First-principles data

At the DFT-PBEsol level, Pt₂TeS (space group No. 69) shows an elastic Debye temperature of 156.2 K.
According to DFT-PBEsol, the gallium aluminum antimonide GaAlSb₂ (space group No. 160) has an elastic Debye temperature of 266.9 K.
At the PET-OMAD-S (machine-learned potential) level, HfCo2Si2 (space group I4/mmm) shows an elastic Debye temperature of 476.9 K.
According to DFT-PBEsol, the hafnium tantalum carbide HfTaC₂ (space group No. 123) (1/1 SL) has an elastic Debye temperature of 574.8 K.
According to DFT-PBEsol, Sn₂TeSe (space group No. 123) has an elastic Debye temperature of 226.7 K.
According to DFT-PBEsol, the magnesium cadmium beryllium sulfide MgCdBeS₃ (space group No. 156) has an elastic Debye temperature of 299.6 K.
According to DFT-r2SCAN, Zr₂CB (space group No. 164) has an elastic Debye temperature of 580.9 K.
At the DFT-r2SCAN level, the hafnium niobium silicide HfNbSi₂ (space group No. 166) shows an elastic Debye temperature of 361.5 K.
At the DFT-PBE level, the iridium antimonide Ir₂Sb (space group No. 225) shows an elastic Debye temperature of 258.0 K.
According to DFT-PBEsol, Ga₃PSb₂ (space group No. 44) has an elastic Debye temperature of 296.5 K.
According to EAM (force field), the Al-Pb compound Al₃Pb (space group No. 221) has an elastic Debye temperature of 139.5 K.
According to DFT-PBE, AlB₂P₃ (space group No. 119) has an elastic Debye temperature of 799.9 K.
At the GFN1-xTB (tight binding) level, Pb₄TeSe₃ (space group No. 221) shows an elastic Debye temperature of 256.6 K.
At the DFT-PBEsol level, CaCS3 (space group R-3c) shows an elastic Debye temperature of 276.2 K.
At the PET-OMat-S (machine-learned potential) level, the In-Sn compound InSn₃ (space group No. 139) shows an elastic Debye temperature of 95.24 K.
According to DFT-PBEsol, In₂NAs (space group No. 115) has an elastic Debye temperature of 249.6 K.